Simulation summary

formula & space group & system & theory & remark & result \\
\hline
monoclinic HfO$_2$ & P2$_1$/c, No. 14 & Mo$_{\mathrm{Hf}}$ center, charge 0, spin 1, about C1 symmetry, nucleus: Hf with 7 O at 2.05 to 2.25 Å, 3.42 Å from the atom with the most spin & r2SCAN on HSE06 geometries & - & atomic spin population (Voronoi partitioning) 0.004 electrons \\
diamond cubic Si & Fd-3m & Au on Si's site next to interstitial F, charge -1, spin 1/2, about Cs symmetry, nucleus: Au with 3 Si at 2.34 to 2.43 Å and 1 F at 2.47 Å, part of the defect, 2.43 Å from the atom with the most spin & HSE06 & sensitive to the k-mesh & atomic spin population (Voronoi partitioning) 0.168 electrons; integrated s spin density inside the atomic PAW sphere -0.004 electrons; spin-up minus spin-down p occupation in the atom's PAW sphere 0.079 electrons; integrated d spin density inside the atomic PAW sphere 0.035 electrons \\
zinc-blende Si$_{0.5}$Ge$_{0.5}$ & F$\bar{4}$3m, No. 216 & V$_{\mathrm{Si}}$ center, an ordered alloy, charge -2, spin 1, about C3v symmetry, nucleus: Si with 4 Ge at 2.40 to 2.44 Å, 4.45 Å from the atom with the most spin, mean of 3 alike & DD-PBE0 on HSE06 geometries & the ground state is unsure & atomic spin population (Voronoi partitioning) 0.015 electrons \\
4H-SiC & - & V$_{\mathrm{Si}}$–H$_{\mathrm{i}}$ complex, 4H polytype, charge 0, spin 3/2, on the hexagonal site of Si, about C3v symmetry, nucleus: C with 4 Si at 1.88 to 1.89 Å, 2.91 Å from the atom with the most spin, mean of 3 alike & r2SCAN on HSE06 geometries & a state with opposed spins is lower; not HSE06's ground state & atomic spin population (Voronoi partitioning) 0.045 electrons \\
α-quartz SiO$_2$ & P3$_2$21, No. 154 & Ga$_{\mathrm{Si}}$–N$_{\mathrm{O}}$ complex, charge +1, spin 1/2, about C1 symmetry, nucleus: Si with 4 O at 1.58 to 1.73 Å, 2.83 Å from the atom with the most spin & HSE06 & - & atomic spin population (Voronoi partitioning) 0.004 electrons; integrated s spin density inside the atomic PAW sphere -0.001 electrons; spin-up minus spin-down p occupation in the atom's PAW sphere -0.002 electrons; integrated d spin density inside the atomic PAW sphere 0.002 electrons \\
β-Si$_3$N$_4$ & P6$_3$/m, No. 176 & As$_{\mathrm{N}}$ center, charge +1, spin 1/2, on the N site with 3 Si at a mean 1.73 Å, about C3h symmetry, nucleus: Si with 3 N at 1.70 to 1.71 Å and 1 As at 2.18 Å, 2.18 Å from the atom with the most spin, mean of 3 alike & r2SCAN on HSE06 geometries & this charge is never the stable one & atomic spin population (Voronoi partitioning) 0.010 electrons \\